Simulation summary

| formula | symmetry | case | functional | remark | result |
|---|---|---|---|---|---|
| α-cristobalite SiO₂(101) slab with 4.9 single Si–OH groups per square nanometer of surface | - | reaction O-InMe2* + NH2 → O-InMe(CH2)* + NH3 (hydrogen abstraction by a radical; following O-H* + InMe3 → O-InMe2* + CH4; the grafted In is bonded to one O and one OH of the surface), 1.63 nm² surface cell | RPBE//r2SCAN+rVV10 | not checked against measurements; depends by tenths of an eV on whether the radical is hydrogen-bonded; depends on whether the radical takes a hydrogen bond | activation barrier (from the adsorbed state) 0.15 eV; transition-state energy (relative to the separated reactants) 0.29 eV; reverse barrier (from the adsorbed products) 0.48 eV; overall barrier (largest rise from any state to a later one, desorption included) 0.29 eV |
| InGaZnO₄ with an amorphous structure | - | O atom (bonded to 2 In and 2 Zn; 3.58 Å from the defect) at an O vacancy (charge 0; the missing O was bonded to 2 Ga and 2 Zn; nearest metals Ga at 1.4 Å, Zn at 1.6 Å, Zn at 2.3 Å, Ga at 2.4 Å and Zn at 3.5 Å) | DFT-r2SCAN | not checked against measurements; a learned potential made the glass; with the core hole its sign may differ | initial-state O 1s binding-energy shift (relative to its element's mean in the defect-free film) 0.09 eV; initial-state O 1s binding-energy shift (relative to the same atom without the defect) 0.03 eV |
| second intermediate in Ti–O bond cleavage of Ti(OH)₂F-OTi(OH)₃ (TiO₂ cluster model) by HF in water | - | 3 further explicit waters, etchant at 1 mol/L, a path on which the metal first binds the new group; at this point: with the bond whole and a new group other than water on the metal | ωB97M-V/SMD//B3LYP-D4 | - | Ti-O Wiberg bond order (bond to the leaving group) 0.40; intrinsic atomic orbital charge on the central Ti 1.52 e; intrinsic atomic orbital charge on the leaving O -0.78 e |
| NiSi | Pnma | free-standing 1.28 nm diameter [010] nanowire, 36 atoms per repeat, as Ni18Si18 | RPBE on rescaled r2SCAN geometries | not checked against measurements | excess energy over the bulk crystal (0 K) 0.426 eV/atom; excess energy per nominal surface area (0 K) 1.78 J/m² |
| the reaction acac* + CH3CH2OH* → Hacac* + CH3CH2O* on Rh(111) | - | Hacac: acetylacetone (enol), acac: acetylacetonate | harmonic transition-state theory on RPBE//rev-vdW-DF2 | - | log10 of the backward rate constant in s⁻¹ (300 °C, per site at unit coverages) 11.4 |
| bare C54-TiSi2(001) | - | surface Ti atom (bonded to 9 Si, and to N of the adsorbate; 2.1 Å below the adsorbate-free surface's top heavy atom) beside reacted NF3 (split into N (on Si and Ti), F (on Si) and 2 × F (on Ti)), coverage 0.64 per nm² | r2SCAN ΔSCF on r2SCAN+rVV10 geometries | its lab check passed, but had no case like this; the thin slab distorts; the surface is metastable, as it has a lower form; its calibration, in a metal, may not carry over; other products may be lower | core-level Ti 2p3/2 binding energy (from the Fermi level, calibrated to one measured line) 453.66 eV |
| H atom elimination from NHF upon gas-phase electron capture to leave the NF⁻ anion | - | - | ωB97M-V//ωB97X-D3(BJ) | not checked against measurements | thermochemical threshold energy at 0 K 2.93 eV |
| w-AlN:Yb with Yb at 4.17% of cation sites | - | stress-free, Al₄₆Yb₂N₄₈ SQS supercell, one configuration | r2SCAN+rVV10 | - | longitudinal sound speed along c at open circuit 10.24 km/s |
| Pt2CuIn | P4/mmm | (100) top surface, current in that plane and perpendicular to [001], single crystal with fully diffuse surfaces | r2SCAN + a Boltzmann size-effect model | not checked against measurements; its bulk resistivity comes from a calculation that missed its lab check | square-wire resistivity at 295 K (5 nm wide) 42.0 μΩ cm; square-wire resistivity at 295 K (10 nm wide) 26.2 μΩ cm; square-wire resistivity at 295 K (20 nm wide) 17.7 μΩ cm |
| an isolated pair of neutral Se and Cs atoms | - | lowest electronic state found, relative to the separate atoms | scalar-relativistic Hartree-Fock | not checked against measurements | interaction energy (1.3 Å apart) 77.88 eV; interaction energy (1.4 Å apart) 54.16 eV; interaction energy (1.5 Å apart) 37.71 eV; interaction energy (1.6 Å apart) 26.39 eV; interaction energy (1.8 Å apart) 13.12 eV; interaction energy (2 Å apart) 6.264 eV |
| a free-standing (101) film of 4 cation layers cut from polar orthorhombic (Pca21) ZrO2 | - | polar axis c, bare | r2SCAN+rVV10 | not checked against measurements | effective coordination number in cation layer 1 (counted from the polarization's positive face) 5.2; effective coordination number in cation layer 2 (counted from the polarization's positive face) 6.6; effective coordination number in cation layer 3 (counted from the polarization's positive face) 6.3; effective coordination number in cation layer 4 (counted from the polarization's positive face) 4.9 |
| bare Mo(110) surface | - | C atom (bonded to O and 2 C, and to Mo of the surface; C-O 1.46 Å, C-C 1.47 to 1.50 Å, C-surface Mo 2.16 Å) of intact adsorbed hexafluoroacetylacetone (enol), θ = 0.89 nm⁻² | RPBE ΔSCF on r2SCAN+rVV10 geometries | its lab check passed, but had no case like this | core-level C 1s binding energy (from the Fermi level, calibrated to one measured line) 285.98 eV |
| silicon-I | - | manganese on a lattice site, charge 0, spin 3/2, about C3v symmetry, nucleus: Si with 3 Si at 2.33 to 2.34 Å and 1 Mn at 2.42 Å, 2.42 Å from the atom with the most spin | DFT-HSE06 | may be spin-contaminated; the isotropic part lacks core polarization | isotropic ²⁹Si hyperfine coupling a 18.1 MHz; axial ²⁹Si hyperfine coupling b (A∥ = a + 2b) -0.73 MHz |
| Pb substitutional at the S site of freestanding single-layer 2H-WS₂ | - | - | DFT-HSE06 | such values missed their lab check | transition level above valence band (0/-1) 1.73 eV; transition level below conduction band (0/-1) 0.63 eV; transition level relative to the vacuum level (0/-1) -4.38 eV; transition level above valence band (-1/-2) 2.77 eV; transition level below conduction band (-1/-2) -0.41 eV; transition level relative to the vacuum level (-1/-2) -3.34 eV |
| LuGe2 | Cmcm | averaged over orientations, single crystal with fully diffuse surfaces | r2SCAN + SOC + a Boltzmann size-effect model | not checked against measurements; its bulk resistivity comes from a calculation that missed its lab check | thin-film resistivity at 295 K (5 nm thick) 44.2 μΩ cm; thin-film resistivity at 295 K (10 nm thick) 36.3 μΩ cm; thin-film resistivity at 295 K (20 nm thick) 32.3 μΩ cm; thin-film resistivity at 295 K (50 nm thick) 30.1 μΩ cm |
| BHCl* on Co(0001) | - | - | optB88-vdW//rev-vdW-DF2 | the same calculation in rev-vdW-DF2 missed its lab check | formation energy (against BH3(g), HCl(g) and H2(g)) -2.36 eV |
| an extra Mo atom in organosilicate glass (SiCOH) with one methyl group to three Si | - | Fermi level at mid-gap | r2SCAN+rVV10 on r2SCAN geometries | not checked against measurements; the glass is a bond-switching model; a higher charge may be more stable | most stable charge state 1 e |
| alpha-alumina | - | silicon-on-aluminum substitution neighboring the hydrogen interstitial, charge -1, spin 1/2, about C3 symmetry, nucleus: Al with 6 O at 1.78 to 1.99 Å, 3.94 Å from the atom with the most spin, mean of 3 alike | DFT-HSE06 | - | quadrupole coupling eQVzz/h of ²⁷Al -5.95 MHz; field-gradient asymmetry η 0.47; net spin on the atom (in its Voronoi cell) 0.002 electrons; net s spin on the atom (in its PAW sphere) 0.001 electrons; net p spin on the atom (in its PAW sphere) 0.001 electrons; net d spin on the atom (in its PAW sphere) 0.001 electrons |
| amorphous phase of In-Ga-Zn-O with 2:1:1 cation stoichiometry | - | O atom (bonded to 2 Ga and 1 Zn; to 1 In, 2 Ga and 1 Zn without the defect; 2.75 Å from the defect) at an O vacancy holding one H (charge +1; as H on metal; the missing O was bonded to 2 Ga and 1 Zn; nearest metals Ga at 1.9 Å, Zn at 1.9 Å, Ga at 2.4 Å, Ga at 2.4 Å and Ga at 3.4 Å) | DFT-r2SCAN | not checked against measurements; a learned potential made the glass; without the cell's charged background, about 0.2 eV higher per unit of positive charge; with the core hole its sign may differ | initial-state O 1s binding-energy shift (relative to its element's mean in the defect-free film) 0.90 eV; initial-state O 1s binding-energy shift (relative to the same atom without the defect) 0.30 eV |
| SiHBr₃ on the Si-terminated (110) surface of Mo₃Si | - | - | r2SCAN+rVV10//rev-vdW-DF2 | the same calculation in rev-vdW-DF2 missed its lab check; some starts fell apart, so it may be short-lived | adsorption energy (negative if bound) -0.64 eV; formation energy (against HBr(g), SiH4(g) and H2(g)) -3.05 eV |
| SiMe3(OMe) adsorbed on hydroxylated monoclinic HfO2(-111), with 2.3 terminal OH and 2.3 bridging OH per nm² | - | non-dissociative adsorption, θ = 0.76 nm⁻² | r2SCAN+rVV10 | at best metastable, as a reacted form is lower in r2SCAN+rVV10 | deformation energy of the surface 0.23 eV; deformation energy of the adsorbate 0.27 eV; interaction energy of the deformed adsorbate and surface -1.87 eV; nonlocal dispersion term of the adsorption energy -0.53 eV |
| half-Heusler MgNiSb | - | J ∥ [11̄0] on (110), single crystal, Fuchs-Sondheimer-type diffuse surfaces with p = 0 | r2SCAN + a Boltzmann size-effect model | not checked against measurements; its bulk resistivity comes from a calculation that missed its lab check | thin-film resistivity at 295 K (5 nm thick) 15.9 μΩ cm; thin-film resistivity at 295 K (10 nm thick) 12.6 μΩ cm; thin-film resistivity at 295 K (20 nm thick) 10.6 μΩ cm |
| (Ga, Ta)-codoped t-Hf₀.₅Zr₀.₅O₂ (P42/nmc) with dopants on 6.25% and 6.25% of cation sites, respectively | - | stress-free, Hf₁₄Zr₁₄Ga₂Ta₂O₆₄ SQS supercell, one configuration | r2SCAN+rVV10 | - | mean Bader charge of Ga 2.00 e; mean Bader charge of Hf 2.73 e; mean Bader charge of Zr 2.69 e; mean Bader charge of Ta 3.04 e; mean Bader charge of O -1.34 e |
| amorphous-phase Na₂Si₂O₅ | - | reaction Na-O + H2O → Na-OH + H-O of one molecule with one Na-O bond, at one 2.33 Å bond picked as typical, with the attacked Na bonded to 5 O, and the leaving O to 1 Si and 3 Na at angles of 94°, 101° and 113° to the bond, at the transition state | r2SCAN+rVV10 | a learned potential made the glass; other bonds change too; the attacked bond doesn't fully break | imaginary wavenumber with the rest of the glass held still 214 cm-1; distance from the attacked Na to the leaving O 2.51 Å; distance from the attacked Na to the molecule's O 2.17 Å; distance from the molecule's O to the transferred H 2.51 Å; distance from the leaving O to the transferred H 0.97 Å |